Calculated properties

We ran ωB97M-V//r2SCAN+rVV10 on NEt3 adsorbed on amorphous SiO2 with 4.1 Si-CH3 per nm² (coverage 0.69 per nm², intact) (remark: not checked against measurements; one small patch, and a learned potential made the glass) and found that its E_ads (negative for stable adsorption) is -0.77 eV.
We ran ωB97M-V/SMD//B3LYP-D4 with no outer waters on the aqueous conversion of [Co(C2H3O2)(OH)(H2O)4] (octahedral, quartet, ligand bound by 1 carboxyl O) to [Co(C2H3O2)(OH)(H2O)3] (trigonal bipyramidal, quartet, ligand bound by 1 carboxyl O) (balanced by liquid water; ligand, in any protonation state: acetate) (remark: not checked against measurements) and found that its standard Gibbs free energy change at 25 °C is -0.3 kJ mol⁻¹.
We ran DFT-r2SCAN on vacancy-assisted Li migration in Mo (molybdenum) (No. 229) (occupying the Mo lattice site, associated with a missing Mo atom) and found that its Bader charge of Li in the lowest-energy configuration is 0.83 e, its Li magnetic moment in the lowest-energy configuration is 0.0 μ_B, its ground-state relaxation volume is -8.0 Å^3 and its d_min(Li-Mo) in the lowest-energy configuration is 2.73 Å.
When the reaction Hf(NMe2)4 → C8H23HfN4* + H* (by C-H scission; Hf(NMe2)4 = tetrakis(dimethylamido)hafnium) at a full inhibitor layer of 1-hexyne (bound by BuCCH → C6H9* + ½ H2; 5.4 per nm²), less one molecule per cell, on bare W(110) (1.48 nm² cell, gas at 10 Pa) is calculated with transition-state theory on r2SCAN+rVV10 (remark: not checked against measurements; a product has no bond to the surface, and might desorb; assumes that the H is carried off; with estimated vibrations), the lg(r_net / s⁻¹) per site, competing pathways excluded, T = 150 °C is -17.3, the lg(r_net / s⁻¹) per site, competing pathways excluded, T = 250 °C is -15.3 and the lg(r_net / s⁻¹) per site, competing pathways excluded, T = 350 °C is -13.9.
When the gas-phase ion-pair formation e⁻ + Si(allyl)F3 → Si(allyl)F2⁺ + F⁻ + e⁻ is calculated with CCSD(T)//ωB97X-D3(BJ) (remark: not checked against measurements), the 0 K thermochemical limit for the reaction is 10.94 eV.
When a surface Ru atom (bonded to 6 Al and 4 Ru, and to O of the adsorbate; 0.1 Å above the adsorbate-free surface's top heavy atom; one of 2 alike) beside reacted N2O (split into N2 (on Ru) and O (on Al and Ru)) on RuAl(110) (clean surface) (surface coverage 1.00 nm⁻²) is calculated with PBEsol ΔSCF on r2SCAN+rVV10 geometries (remark: its lab check passed, but had no case like this; its calibration, in a metal, may not carry over; other products may be lower), the BE(Ru 3d5/2) relative to the Fermi edge with single-line experimental calibration is 279.05 eV.
When N on O's site next to interstitial H in wurtzite ZnO (P63mc) (charge +1, spin 1/2, about Cs symmetry, nucleus: Zn with 3 O at 1.89 to 1.91 Å, 1 H at 2.17 Å and 1 N at 2.30 Å, 2.3 Å from the atom with the most spin) is calculated with DFT-HSE06 (remark: the isotropic part lacks core polarization), the ⁶⁷Zn HFC tensor eigenvalue of least magnitude is -25.8 MHz, the zinc-67 hyperfine interaction along the principal axis of intermediate coupling strength is -44.0 MHz and the zinc-67 hyperfine interaction along the principal axis of strongest coupling is -45.5 MHz.
When β-Ga2O3 (C2/m) with Mo on 1.67% of the Ga sites (6.3×10²⁰ cm⁻³) (periodic array of neutral dopants, site beside 6 O, at the undoped r2SCAN lattice, no spin-orbit coupling) is calculated with LAK on r2SCAN geometries (remark: not checked against measurements), the calculated mean energy of the lowest majority-spin impurity band in the gap (above the valence band edge) is 2.19 eV, the calculated bottom of the lowest majority-spin impurity band in the gap (above the valence band edge) is 2.19 eV, the calculated top of the lowest majority-spin impurity band in the gap (above the valence band edge) is 2.19 eV, the occupation of the lowest in-gap majority-spin impurity band is 100 %, the share on Mo of the lowest majority-spin impurity band in the gap is 82 % and the share on Mo's neighbors of the lowest majority-spin impurity band in the gap is 9 %.
We ran r2SCAN+rVV10 on a free-standing (110) film of 8 cation layers cut from polar orthorhombic (Pca21) ZrO2 (polar axis c, with 2 H2O taken up on each face per 37 Å² cell) (remark: not checked against measurements; sensitive to the arrangement of H; the k-mesh can miss a band edge) and found that its VBM depth below the mean vacuum level of the two faces is 6.73 eV, its electron affinity E_vac − EC (avg. of both sides) is 2.17 eV and its calculated energy band gap (counting any surface states) is 4.56 eV.
We ran optB88-vdW//rev-vdW-DF2 on an adlayer of CH2CHCHCH2 on Ru(0001) (1.02 nm² cell) and found that its average E_ads at 1.0 adsorbates/nm², negative for exothermic adsorption is -2.26 eV, its average E_ads at 2.0 adsorbates/nm², negative for exothermic adsorption is -2.17 eV, its average E_ads at 2.9 adsorbates/nm², negative for exothermic adsorption is -2.12 eV and its average E_ads at 3.9 adsorbates/nm², negative for exothermic adsorption is -1.70 eV.
When the reaction O-H* + Hf(MeCp)2Me2 → O-Hf(MeCp)2Me* + CH4 (Hf(MeCp)2Me2 = dimethylbis(methylcyclopentadienyl)hafnium) on amorphous Al₂O₃ with 7.2 OH/nm² (cell footprint 2.22 nm², gas pressure set to 10 Pa) is calculated with transition-state theory on rev-vdW-DF2//r2SCAN+rVV10 (remark: this method missed its lab check on sticking probabilities; includes a surface proton's move; one patch of a glass that a learned potential made; the slab has a lower form), the Arrhenius Ea of the reaction from the adsorbed state at 250 °C is 0.22 eV and the log k (base 10, k in s⁻¹) for the surface reaction from the adsorbed state at 250 °C is 8.9.
When the Ar + Mo system (two neutral atoms in free space) (lowest-energy electronic solution found, vs. two non-interacting atoms) is calculated with scalar-relativistic MP2 (remark: not checked against measurements), the interaction energy at a separation of 2.4 Å is 0.811 eV, the interaction energy at a separation of 2.6 Å is 0.432 eV, the interaction energy at a separation of 2.8 Å is 0.233 eV, the interaction energy at a separation of 3 Å is 0.122 eV, the interaction energy at a separation of 3.25 Å is 0.047 eV and the interaction energy at a separation of 3.5 Å is 0.009 eV.
We ran B2GP-PLYP-D3(BJ)//ωB97X-D3(BJ) on gaseous HfI2 (name: hafnium diiodide) (remark: not checked against measurements) and found that its IP_vert is 7.53 eV, its adiabatic ionisation energy is 7.11 eV and its EA_ad is 1.51 eV.
We ran B2GP-PLYP-D3(BJ)//ωB97X-D3(BJ) on the gas-phase ion-pair formation e⁻ + Si(NiPr2) → Si⁻ + NiPr2⁺ (rearranged) + e⁻ (remark: not checked against measurements) and found that its 0 K thermochemical limit for the reaction is 7.69 eV.
When H_As in CuAu-ordered Ga₀.₅Al₀.₅As (ordered structure, atoms exchanged with the bulk elements) is calculated with rev-vdW-DF2 with HSE06 band edges (remark: not checked against measurements), the formation energy with the Fermi level at midgap is 2.78 eV and the q minimizing the formation energy E_f(q) at EF = Eg/2 above the VBM is 0.00 e.
We ran r2SCAN+rVV10 on rev-vdW-DF2 geometries on an ordered monolayer of the thiol C4H10S (R-SH → RS* + ½ H2, R = butyl) on clean nickel (111) surface (coverage 3.85 molecules nm⁻², 1 per surface cell) (remark: not checked against measurements; uncertain by about 0.2 μB) and found that its adsorption-induced change in the spin magnetic moment of the ferromagnetic slab is -0.3 μB per molecule.
When Si_N in AlN (aluminium nitride) (chemical potentials referenced to the elemental phases) is calculated with r2SCAN with HSE06 band edges + a polaron self-interaction correction (remark: not checked against measurements), the formation energy with the Fermi level at midgap is 9.26 eV and the q minimizing the formation energy E_f(q) at EF = Eg/2 above the VBM is 0.00 e.
We ran r2SCAN+rVV10 on oxygen-deficient ferroelectric o-phase Hf₀.₇₅Zr₀.₂₅O₂ (Pca2_1), uncompensated, O-site vacancy fraction 4.69% (at zero stress, one Hf₂₄Zr₈O₆₁ SQS realization, spatially uniform switching, roles of polar and spacer layers exchanged) (remark: not checked against measurements; an electronic state is unsure; a structure wasn't relaxed in its final electronic state) and found that its energy of the polarization-reversed state with respect to the starting state, for a fixed dopant arrangement is 10.1 meV per formula unit.
When gaseous PMe2 (name: dimethylphosphorus) is calculated with ωB97X-D3(BJ), the ZPE is 2.019 eV.
We ran DFT-r2SCAN on an O vacancy near the interface of amorphous Al2O3 on amorphous InGaZn4O7 (3.9 Å into the amorphous Al2O3 from interface 2, at a site bonded to 4 Al) (remark: one site in one model; one charge is only metastable; a nearby site is lower; a lower state of another sort isn't counted; a lower structure may be missing; the same calculation in HSE06 missed its lab check) and found that its +2/+1 trap level above the valence band edge of amorphous InGaZn₄O₇ is 3.22 eV.
When a Zn atom (bonded to 4 O; 3.79 Å from the defect) at an O vacancy holding two H (charge +2; as one H on metal and a hydroxyl; the missing O was bonded to 3 In and 1 Ga; nearest metals Ga at 1.8 Å, In at 2.3 Å, In at 2.5 Å, In at 2.5 Å and Ga at 3.6 Å) in amorphous In-Ga-Zn oxide (In:Ga:Zn = 2:1:2) is calculated with LAK on r2SCAN geometries (remark: such values missed their lab check; a learned potential made the glass), the nuclear quadrupole coupling constant C_Q of ⁶⁷Zn is 9.0 MHz.
We ran rev-vdW-DF2 on the band of the scissor of NH2 bonded to Si (2 modes per cell) on amorphous Si2N2O with 1.7 NH2, 3.4 OH and 3.4 NH per nm² (1.2 nm² cell) (remark: such values missed their lab check in r2SCAN+rVV10; one small patch, and a learned potential made the glass) and found that its intensity-weighted centroid of the harmonic frequencies is 1535 cm-1.
When F interstitial at the coincidence-site-lattice interface between NiAl(110) and Si-terminated 3C-SiC(111) (areal solute density 1/1.16 nm⁻², commensurate 10:14 surface cells, θ = 10.9°, ε(SiC) = 1.4%, -0.6%) is calculated with DFT-r2SCAN (remark: not checked against measurements; an idealized interface, with no sites tried inside the SiC), the E_seg,min (bulk interstitial reference in NiAl, negative = bound) is -2.90 eV.
We ran scalar-relativistic Hartree-Fock on the Be + Cl system (two neutral atoms in free space) (vs. Ecm, classical scattering on the repulsive part of V(r), lowest state found) (remark: not checked against measurements) and found that its σMT(E = 100 eV) is 1.84 Å², its σMT(E = 300 eV) is 0.846 Å², its σMT(E = 1000 eV) is 0.327 Å² and its σMT(E = 3000 eV) is 0.111 Å².
When the gas-phase dissociative electron attachment e⁻ + NbO(OMe)2 → Nb(OMe)2⁻ + O is calculated with B2GP-PLYP-D3(BJ)//ωB97X-D3(BJ) (remark: not checked against measurements; spin-contaminated), the 0 K thermochemical limit for the reaction is 6.95 eV.
When wurtzite Al0.75Sc0.25N with Si on 4.17% of the cation sites and C on 4.17% of the anion sites (stress-free, one quasi-random Al34Sc12Si2C2N46 cell, single domain) is calculated with DFT (LDA) (remark: not checked against measurements), the stiffness matrix element C11 is 329 GPa, the stiffness matrix element C12 is 158 GPa, the stiffness matrix element C13 is 135 GPa, the stiffness matrix element C33 is 222 GPa and the stiffness matrix element C44 is 105 GPa.
When an O atom (neighbours Ga at 1.85 Å (which has 4 O), Ga at 1.85 Å (4 O), Zn at 2.06 Å (4 O)) in a-InGaZnO (In:Ga:Zn = 1:3:2) (melt-quench model no. 4, without defects, 1 eV smearing, energy calibration from the experimental ZnO peak position) is calculated with LAK with a full core hole on r2SCAN geometries (remark: not checked against measurements; a learned potential made the glass), the O K-edge absorption intensity at the top of peak 1 of 3 (as a cross section) is 1.02 Mb, the O K-edge absorption cross section at the 2nd of 3 peaks is 1.02 Mb and the O K-edge NEXAFS cross section at the 3rd of 3 maxima is 0.37 Mb.
When V_In-N_O in InGaZnO₄ (indium gallium zinc oxide) (No. 10) (cation-ordered structure, lowest-energy configuration for each charge state) is calculated with DFT-HSE06 (remark: the supercell may bias an open shell's anisotropy; not checked against measurements), the lowest diagonal component of the elastic dipole tensor in its principal axes, for charge state +1 and a Fermi level at the valence band edge (positive if it swells the crystal) is -3.5 eV, the middle eigenvalue of the elastic dipole tensor, charge state +1, EF at the valence band maximum (positive for lattice expansion) is 7.3 eV and the most positive principal value of the elastic dipole tensor for charge state +1, Fermi level pinned at the VBM (positive for an expansive defect) is 14.0 eV.
We ran ωB97M-V/SMD//B3LYP-D4 on the fourth transition state in the aqueous cleavage of the Si-N bond of Si(NH2)F2-NHSiH3 (a cluster model of silicon nitride) by HF (3 further explicit waters, etchant at 1 mol/L, associative path; at this point: Si-N breaks) and found that its Wiberg bond index of the Si–N bond to the leaving group is 0.05, its IAO charge on the central Si atom is 2.00 e and its charge of the departing N atom in the intrinsic atomic orbital basis is -1.02 e.
When the gas-phase reaction AsH2(OEt) → AsH2(OH) + C2H4 is calculated with transition-state theory on ωB97M-V//PBE0-D3(BJ) (remark: not checked against measurements), the log10 of the HPL rate constant k∞ in s⁻¹ at 200 °C is -15.3, the log10 of the HPL rate constant k∞ in s⁻¹ at 300 °C is -10.1 and the log10 of the HPL rate constant k∞ in s⁻¹ at 400 °C is -6.5.
When the gas-phase dissociative ionization e⁻ + Mo(EtCp)2H2 → Mo(EtCp)H2 + EtCp⁺ + 2 e⁻ is calculated with PBE0-D3(BJ)//ωB97X-D3(BJ) (remark: not checked against measurements; a ground state's spin is unsure), the 0 K thermochemical limit for the reaction is 12.67 eV.
When Ca₃Zr₂O₇ (Ruddlesden-Popper) ((001) film at 0% biaxial strain, space group Cmc21, the ideal Ruddlesden-Popper cell's axes a ≤ b) is calculated with PBEsol on r2SCAN+rVV10 geometries (remark: not checked against measurements), the a-axis Born effective charge averaged over the O atoms is -2.66 e, the average Born effective charge of O along the b axis is -2.66 e and the Born effective charge along c averaged over all O ions is -2.55 e.